Calculated properties

DFT (PBEsol) gives CdGa2O4 [Imma] a me* of 0.18 m_e.
DFT (PBEsol) gives MgHgZn2TeSe3 [Cm] a me* of 0.08 m_e.
SCAN predicts that LiAlSe2 (lithium aluminum diselenide) [R-3m] has a me* of 0.41 m_e.
mBJ predicts that GaBP2 [R3m] has a me* of 0.35 m_e.
mBEEF gives B2NP [P-4m2] a me* of 0.32 m_e.
hybrid DFT (HSE06) gives MgHgS2 [Pmc21] a me* of 0.20 m_e.
OFR2 predicts that BeAl2SiN4 [I-42m] has a me* of 0.38 m_e.
DFT (LDA) predicts that Al5P4As [I-4] (remark: doubtful) has a me* of 0.31 m_e.
mBJ predicts that BePb3STe3 [R3m] has a me* of 1.26 m_e.
AM05 gives BaSiSe3 [C2/m] a me* of 0.72 m_e.
DFT (PBEsol) gives BiNbO4 (bismuth orthoniobate) [Cmc21] (remark: doubtful) a me* of 0.78 m_e.
DFT (r2SCAN) gives CaTiV2O8 [I-4m2] a me* of 1.14 m_e.
GLLB-SC gives cassiterite (tin(IV) oxide) (under 10 GPa) a me* of 0.27 m_e. Experiment gives SnO2 (P42/mnm) at ambient pressure an electron mass of 0.3 m_e (density-of-states).
DFT (LDA) gives LaGaTe2 [Pmc21] a me* of 0.59 m_e.
AM05 gives TiSi5C6 [P3m1] a me* of 1.21 m_e.
MS0 predicts that SnMoS4 [R3m] (remark: doubtful: the gap is so narrow that the bands may be inverted) has a me* of 0.52 m_e.
DFT (r2SCAN) gives Ca2Ti2SnSiO10 [C2] a me* of 1.18 m_e.
DFT (PBEsol) gives half-Heusler HfCoBi a me* of 1.44 m_e.
DFT (r2SCAN) predicts that Sc2AsPO6 [R3m] (remark: doubtful) has a me* of 2.91 m_e.
PBEsol+D3(BJ) predicts that GaAl4BP6 [Cm] has a me* of 0.36 m_e.
DFT (r2SCAN) predicts that KRb2BP2 [I4/mmm] has a me* of 0.49 m_e.
hybrid DFT (HSE06) gives BaAsO3 [Fm-3m] a me* of 0.26 m_e.
HISS+SOC predicts that Al4PAsSb2 [P-4m2] has a me* of 0.24 m_e.
DFT (r2SCAN) predicts that Ca4Nb2Se9 [P63/m] has a me* of 0.74 m_e.